Compound; Case; Theory; Remark; C11 [GPa]; C12 [GPa]; C13 [GPa]; C33 [GPa]; C44 [GPa]
wurtzite GaN containing 8.33 at.% lanthanum relative to total cations; (0001)-oriented film at +1% biaxial strain, single Ga44La4N48 special quasirandom structure, monodomain; r²SCAN; not checked against measurements; 288; 114; 96; 320; 83